Calculated properties

[r2SCAN+rVV10] Ti3MnSe6S2 (C2/m), element: Mg: mean binding energy of magnesium atoms in the host's interstices = 2.54 eV, V_avg for Mg intercalation = 1.27 V, relative volume change on filling with magnesium = 7.7 %, inserted Mg per f.u. = 1, energy above the convex hull of competing phases when fully loaded with magnesium = 57 meV atom⁻¹
[r2SCAN+rVV10] TiSe2 (P-31m), element: Mg: mean binding energy of magnesium atoms in the host's interstices = 2.35 eV, V_avg for Mg intercalation = 1.18 V, relative volume change on filling with magnesium = 6.5 %, energy above the convex hull of competing phases when fully loaded with magnesium = 98 meV atom⁻¹